DFT results

- La2RuRh3Ge4 in P-4m2, No. 115: r²SCAN interband ε2 (0.5 eV) 34, interband ε2 (0.75 eV) 26, interband ε2 (1 eV) 21, interband ε2 (1.25 eV) 18, interband ε2 (1.5 eV) 18, interband ε2 (2 eV) 15
- HfTi2AuC in P4/mmm, No. 123: r²SCAN interband ε2 (0.5 eV) 18, interband ε2 (0.75 eV) 14, interband ε2 (1 eV) 20, interband ε2 (1.25 eV) 22, interband ε2 (1.5 eV) 21, interband ε2 (2 eV) 21